a single W adatom on Pt(111) with a quarter monolayer of I by PBEsol (remark: the added element's arrangement is assumed) → nearest-neighbour distance to Pt at the preferred adsorption site 2.33 Å, height h at the preferred adsorption site, above the top atom of the clean surface -0.40 Å, net Bader charge at the lowest-energy adsorption site 1.22 e, magnitude of the Hirshfeld atomic spin population N↑ − N↓ of the adatom at the minimum-energy site 0.00 Bohr magnetons